First-principles data

the reaction Cu(hfac)(vtms)* + H* → Cu(vtms)* + Hhfac* on Al/Cu-terminated η2-CuAl(001) (axes b < c < a), Hhfac: hexafluoroacetylacetone (enol), hfac: hexafluoroacetylacetonate, vtms: vinyltrimethylsilane, SiC5H12 / rev-vdW-DF2 (remark: the saddle is only one stage's, and another may be higher; DFT didn't follow the whole path) / TS Cu···O distance (bond cleavage): 2.11 Å / O···H distance in the TS geometry (bond making): 1.36 Å / magnitude of the imaginary frequency at the transition state in the rigid-slab approximation: 1148 cm^-1 / Q_ads^TS (Bader, net): -2.06 e / zero-point energy contribution to the forward activation barrier: -0.06 eV
adsorbed cobalt cluster of 3 atoms on single-layer MoTe2, lowest heaped or upright form / r2SCAN+rVV10 / shortest Co-Co internuclear distance in the cluster: 2.23 Å / distance to the nearest surface Te atom: 2.40 Å / Σq_Bader over the cluster atoms: 0.19 e / net Hirshfeld spin moment of the cluster: 5.1 μB / cluster adhesion energy referenced to the unrelaxed gas-phase cluster in its supported shape (positive means bound): 2.99 eV
AlN(0001), with OH on three in four of the top Al atoms and H2O on the rest, O atom (in C2H3O2; bonded to C, and to Al of the surface) of reacted acetic acid (split into C2H3O2 (on Al) and H (on O)), coverage 1.00 per nm² / r2SCAN ΔSCF on r2SCAN+rVV10 geometries (remark: its lab check passed, but had no case like this; the slab has an unscreened polarization field; the surface is metastable, as it has a lower form; the slab's own field lowers the top's lines by roughly 0.55 eV against the substrate's; other products may be lower) / BE(O 1s) relative to E_vac of the surface prior to adsorption (single-line experimental calibration): 537.33 eV
a 6-atom Nb cluster on TiN(111), with a full layer of NH in the places of the next N, lowest form found, unreacted with the surface / r2SCAN+rVV10 (remark: this method missed its lab check; a larger cell may hold a lower, longer shape; rests on an intact structure that is metastable against reacting with the surface; an idealized termination) / −E_form per atom of the adsorbed cluster, relative to isolated adatoms (positive = stable): 0.44 eV / energy required to detach a single atom from the cluster onto the bare surface as an isolated adatom: 0.55 eV / energy per atom relative to the bulk metal: 1.92 eV / Eb/n relative to isolated gas-phase atoms (positive = bound): 4.84 eV / reaction energy for dissociation into adsorbed fragments of 4 and 2 atoms: 0.15 eV / reaction energy for dissociation into adsorbed fragments of 3 and 3 atoms: 0.27 eV
gas-phase dissociation ScCl3(PMe3)⁺ → ScCl2(PMe3)⁺ + Cl / ωB97M-V//ωB97X-D3(BJ) (remark: not checked against measurements) / energy of dissociation at 0 K: 2.29 eV
4H-SiC in P63mc, no. 186, complex of a substitutional Al impurity at the Si site and F in an interstitial position (Al_Si–F_i), on the hexagonal site of Si, net spin 0 μB at charge 0 and 1 μB at charge -1, in a metastable form at charge 0 / DFT (r2SCAN) (remark: one charge is never the lowest (negative U); this method missed its lab check) / acceptor level (−1/0) above Ev: 1.35 eV / acceptor level (−1/0) below Ec: 1.26 eV
the gas-phase oxidative addition Rh(C2H4)2(acac) + Si2H6 → Rh(C2H4)2(SiH3)2(acac), acac: acetylacetonate / ωB97X-D3(BJ) / entropy of activation at 298 K and 1 bar (singlet pathway, from separated reactants): -176.8 J/(mol K) / ΔE_ZPE (singlet TS minus separated reactants): 8.7 kJ/mol
amorphous oxide with a metal composition of In:Ga:Zn = 2:1:3, mean spectrum of 8 random O atoms, defect-free, quenched sample 4, 1 eV broadening, energy scale calibrated to ZnO's measured peak / r2SCAN with a full core hole (remark: not checked against measurements; a learned potential made the glass) / O K-edge XANES peak height (absolute cross section, peak 1 of 2): 0.89 Mb / O K-edge XAS intensity at the top of peak 2 of 2 (as a cross section): 0.83 Mb
diffusion of the pair of substitutional S and a vacancy on Cu sites along the Σ5 (310)[001] symmetric tilt grain boundary in θ-CuAl2 / DFT (r2SCAN) (remark: not checked against measurements; the defect's lowest form includes an antisite, and might come apart; a path might leave an antisite behind; a lower path may exist) / barrier height for diffusive migration along [1-30]: 2.78 eV / minimum migration barrier over directions, relative to the bulk value: 0.15 eV / migration barrier in the easiest direction minus the bulk's, plus the segregation energy: -0.64 eV
low-cristobalite SiO2(101) (single-silanol coverage: 4.9 nm⁻²), band of the rock of CH3 bonded to Ga (mixed with the motion of the slab's own bonds; 4 modes per cell) at the reacting site after the step O-SiMe3* + GaMe3 → O-GaMe2* + SiMe4 (earlier: SiMe3(NMe2) binds at O-H and loses NMe2 as HNMe2), 1.6 nm² cell / r2SCAN+rVV10 (remark: such values missed their lab check in r2SCAN+rVV10; the product may have lower forms; less sure, as it couples to atoms that were held) / mean harmonic wavenumber weighted by IR intensity: 737 cm^-1 / harmonic wavenumber after deuteration (H → D): 601 cm^-1
freestanding (001)-oriented rutile GeO2 (P42/mnm) film 10 cation layers thick, 2×2 cell, with 4 H2O taken up on each face per 78 Å² cell / one-shot HSE06 on r2SCAN+rVV10 orbitals and geometries (remark: not checked against measurements; sensitive to the arrangement of H; the k-mesh can miss a band edge) / E_vac − E_CBM(bulk) averaged over both faces: 3.59 eV
amorphous InGaZnO4 bearing 6.9 OH groups per square nanometer, Si atom (in a molecule with no bond to the surface; bonded to 3 H and N) of intact adsorbed SiH3(NiPr2), coverage 0.86 per nm² / r2SCAN+rVV10 (remark: one small patch, and a learned potential made the glass; the surface is metastable, as it has a lower form) / interatomic distance between bonded Si and H atoms: 1.48 Å / interatomic distance between bonded Si and N atoms: 1.76 Å / vertical offset Δz from the highest non-H atom of the pre-adsorption surface: 0.9 Å
amorphous In-Ga-O with In:Ga = 1:2, O atom (neighbours Ga at 1.88 Å (which has 5 O), In at 2.11 Å (6 O), In at 2.14 Å (6 O), In at 2.43 Å (6 O)), defect-free, quenched sample 4, 1 eV broadening, energy scale calibrated to ZnO's measured peak / r2SCAN with a full core hole (remark: such values missed their lab check; a learned potential made the glass) / E_onset (O K-edge, σ = 0.25 Mb): 532.58 eV / intensity-weighted mean energy of the O K-edge absorption (528–548 eV): 538.50 eV / X-ray absorption peak energy Ep (O K edge, 1st of 4 peaks): 534.4 eV / hν at the 2nd of 4 O K-edge absorption maxima: 537.4 eV / photon energy at the 3rd of 4 O K-edge absorption maxima: 540.1 eV / X-ray absorption peak energy Ep (O K edge, 4th of 4 peaks): 542.4 eV
Sc on S's site in free-standing monolayer 2H-MoS2 / hybrid DFT (HSE06) (remark: such values missed their lab check) / donor level (0/+1) above Ev: 0.52 eV / donor level (0/+1) below Ec: 1.70 eV / (+1/0) transition level referenced to vacuum: -5.86 eV / acceptor level (−1/0) above Ev: 1.66 eV / acceptor level (−1/0) below Ec: 0.56 eV / (0/-1) transition level referenced to vacuum: -4.71 eV
B1 N1 in F-43m, no. 216, complex of a substitutional Mg impurity at the B site and a substitutional Mg impurity at the B site (Mg_B–Mg_B), in its lowest form at each charge / DFT (r2SCAN) (remark: not checked against measurements) / relaxation volume in charge state -1 with the Fermi level at the valence band maximum: 20.4 Å^3 / V_rel (q = -1, EF = CBM): 19.8 Å^3 / lowest (most negative or least positive) strain derivative of the formation energy among defect orientations, (001) biaxial tension, charge state -1, Fermi level at the valence band maximum: -827 meV/% / upper bound over defect orientations of the formation energy change per unit tensile biaxial strain in the (001) plane, charge -1, Fermi level at VBM: -693 meV/% / dE_f/dε for uniaxial stress ∥ [110] (ε > 0 in tension, q = -1, EF = E_VBM, min. over orientations): -450 meV/% / max. dE_f/dε over orientations (uniaxial stress ∥ [110], tensile ε > 0, q = -1, EF = E_VBM): -247 meV/%
alpha-Al2O3 in R-3c, no. 167, complex of a substitutional Hf impurity at the Al site and a substitutional Mg impurity at the Al site (Hf_Al–Mg_Al), charge -1, spin 1/2, about C3 symmetry, nucleus: Hf with 6 O at 2.05 to 2.14 Å, part of the defect and with the most spin / hybrid DFT (HSE06) (remark: hardly checked against measurements for such a metal; the orbital term is left out, and may be large; the isotropic part lacks core polarization) / hafnium-177 hyperfine interaction tensor eigenvalue closest to zero: 38.3 MHz / principal component of A(¹⁷⁷Hf) with the second-largest magnitude: 38.3 MHz / ¹⁷⁷Hf A-tensor eigenvalue of largest magnitude: 88.7 MHz
the reaction cyclo[C(CH2CH3)(SiCl)CHCHCHCH]* → cyclo[C(CH2CH3)(Si)CHCHCHCH]* + Cl* on Co/Si-terminated CoSi2(110) / r2SCAN+rVV10//rev-vdW-DF2 (remark: not checked against measurements) / ΔE_rxn (species adsorbed separately): -0.03 eV
reaction Ru(Me-amd)2(CO)2* → Ru(Me-amd)2(CO)* + CO* on Ru(10-15) precovered with 11.8 H per nm², 1.69 nm² cell, Me-amd: N,N'-dimethylacetamidinate / RPBE//rev-vdW-DF2 (remark: DFT didn't follow the whole path) / ΔΔE_TS (covered − clean, each vs. gas phase): 1.87 eV
the gas-phase ligand exchange NbH3F2 + AlH3 → NbH4F + AlH2F / PBE0-D3(BJ)//ωB97X-D3(BJ) (remark: not checked against measurements) / reaction enthalpy ΔHr (298 K): 45.7 kJ/mol
Mg-doped Σ9 (114)[1-10] symmetric tilt grain boundary of fcc Rh, substituting for Rh 1.1 Å from the boundary plane, one solute atom per 1.23 nm² / DFT (r2SCAN) (remark: this method missed its lab check) / segregation energy relative to a substitutional site in bulk Rh (negative = favorable segregation): -0.30 eV
cyclo[CH(SiH2)CHCHCHCH](ads) → cyclo[CH(SiH)CHCHCHCH](ads) + H(ads) on Mo/Si-terminated MoSi2(110) (tetragonal phase) / optB88-vdW//rev-vdW-DF2 (remark: not checked against measurements) / ΔE_rxn (species adsorbed separately): 0.12 eV
an extra Ar atom in amorphous Ti35Si22N43, mean over cells, most stable site half filled in equilibrium with ideal Ar gas / RPBE on rescaled r2SCAN geometries (remark: not checked against measurements; a most stable site has a host atom moved to another place, and a lower one may have been missed; a learned potential made the glass) / gas pressure at 25 °C as log₁₀(p/bar): 51.0 / gas pressure at 100 °C as log₁₀(p/bar): 42.0 / gas pressure at 400 °C as log₁₀(p/bar): 26.1
transition state of the gas-phase ligand exchange Rh(EtCp)(chd) + Al(CH3)3 → Rh(CH3)(chd) + Al(EtCp)(CH3)2, singlet path, step 1 of 2; chd: 1,3-cyclohexadiene / ωB97X-D3(BJ) / r_Rh–C (bond cleaved in the reaction): 2.24 Å / bond order (Mayer) of the Rh–C bond broken on going from reactants to products: 1.18 / r_Al–C (bond cleaved in the reaction): 2.00 Å / bond order (Mayer) of the Al–C bond broken on going from reactants to products: 0.94 / distance between the Rh and C atoms that become bonded in the reaction: 2.76 Å / Mayer bond order (MBO) of the Rh–C bond created during the reaction: 0.17
the second intermediate in the aqueous cleavage of the Ge-N bond of GeF3-NHGe(OH)3 (a cluster model of the oxidised surface of a nitride of Ge) by HCl, 3 further explicit waters, etchant at 1 mol/L, its parts already together, associative path; at this point: adduct / B3LYP-D4/C-PCM / Ge–N distance to the leaving group: 1.939 Å / d(Ge–Cl) of the new bond: 2.167 Å / angle between the newly formed bond and the leaving-group bond: 117 deg